DFT results

When CrCu3 (Pmmn) is calculated with PBEsol (remark: not the ground state), the cell volume per atom is 12.0 Å^3/atom.
We ran LAK on K2AlInSb2 (Cm) and found that its cell volume per atom is 35.9 Å^3/atom.
We ran PBEsol+DMFT on Ti6CrNi5 (Cmmm) and found that its largest long-lived d-shell local moment in the paramagnetic state is 0.177 Bohr magnetons, its largest unscreened (instantaneous) d-shell local moment is 1.891 Bohr magnetons and its quasiparticle mass enhancement factor m*/mb is 1.285.
When RbLiHgTe2 (I-4m2) is calculated with PBEsol, the effective mass of electrons is 0.10 m_e.